Simulation summary

Mn2LuSb2 (space group P-3m1, No. 164)
functional: DFT (PBEsol)
arithmetic mean of the Voigt and Reuss shear moduli: 25.60 GPa
Hill Young's modulus EH: 68.10 GPa
largest on-site spin moment: 3.348 Bohr magnetons
νH: 0.330
polycrystalline P-wave velocity: 3.564 km s⁻¹
vt (polycrystal): 1.794 km s⁻¹

Ga2Au2YSr (space group P-3m1, No. 164)
functional: MACE-MPA-0 (machine-learned potential)
arithmetic mean of the Voigt and Reuss shear moduli: 29.61 GPa
Hill Young's modulus EH: 75.37 GPa
C11: 122.7 GPa
C12: 50.39 GPa
C13: 29.75 GPa
C33: 65.42 GPa

V2NbZrN4 (space group Pmm2, No. 25)
functional: PET-OMat-S (machine-learned potential)
arithmetic mean of the Voigt and Reuss shear moduli: 150.4 GPa
Hill Young's modulus EH: 383.7 GPa
νH: 0.276
polycrystalline P-wave velocity: 8.291 km s⁻¹
vt (polycrystal): 4.613 km s⁻¹
Debye temperature from elastic constants: 708.8 K

L12 AgCu3 (space group Pm-3m)
functional: DFT-LDA
arithmetic mean of the Voigt and Reuss shear moduli: 55.30 GPa
Hill Young's modulus EH: 149.9 GPa
C11: 212.2 GPa
C12: 152.8 GPa
C44: 83.76 GPa
νH: 0.355

Al3Au2Ba (space group P6/mmm, No. 191)
functional: PET-OMAD-S (machine-learned potential)
arithmetic mean of the Voigt and Reuss shear moduli: 35.87 GPa
Hill Young's modulus EH: 92.87 GPa
C11: 109.8 GPa
C12: 37.28 GPa
C13: 64.43 GPa
C33: 150.6 GPa

Ga3BN2P2 (space group P3m1, No. 156)
functional: MACE-MPA-0 (machine-learned potential)
arithmetic mean of the Voigt and Reuss shear moduli: 39.41 GPa
Hill Young's modulus EH: 101.5 GPa
C11: 125.7 GPa
C12: 45.57 GPa
C13: 53.63 GPa
C33: 170.4 GPa

HgMgLi2F6 (space group R3, No. 146)
functional: PET-MAD-S 1.6 (machine-learned potential)
arithmetic mean of the Voigt and Reuss shear moduli: 27.13 GPa
Hill Young's modulus EH: 70.70 GPa
C11: 111.5 GPa
C12: 49.24 GPa
C13: 36.36 GPa
C33: 81.37 GPa

Rb2TiCl4Br2 (space group I4/mmm)
functional: DFT (PBEsol)
arithmetic mean of the Voigt and Reuss shear moduli: 6.85 GPa
Hill Young's modulus EH: 17.48 GPa
C11: 23.68 GPa
C12: 6.11 GPa
C13: 9.60 GPa